ZrW2AlC2 in P63/mmc, on the lattice of ZrTa2AlC2
functional: DFT-r2SCAN
remark: doubtful
basal-plane ρe-ph at 300 K: 105.4 μΩ-cm
phonon contribution to the c-axis resistivity at 300 K: 189.9 μΩ-cm
electron-phonon coupling strength λ: 1.159
conduction-electron mean free path at 300 K: 1.371 nm

BaAuSn3 in I4mm, No. 107
functional: DFT-r2SCAN
basal-plane ρe-ph at 300 K: 14.64 μΩ-cm
phonon contribution to the c-axis resistivity at 300 K: 79.45 μΩ-cm
electron-phonon coupling strength λ: 0.312
conduction-electron mean free path at 300 K: 12.80 nm

Y3AuAg2 in P-3m1, No. 164
functional: DFT-r2SCAN
basal-plane ρe-ph at 300 K: 25.69 μΩ-cm
phonon contribution to the c-axis resistivity at 300 K: 26.83 μΩ-cm
electron-phonon coupling strength λ: 0.425
conduction-electron mean free path at 300 K: 5.390 nm

Zr4SiC2P in P-6m2, No. 187
functional: DFT-r2SCAN
basal-plane ρe-ph at 300 K: 34.39 μΩ-cm
phonon contribution to the c-axis resistivity at 300 K: 163.9 μΩ-cm
electron-phonon coupling strength λ: 0.481
conduction-electron mean free path at 300 K: 4.943 nm